We ran mBEEF on MgCu₅ (No. 191) and found that its volume is 13 Å³/atom.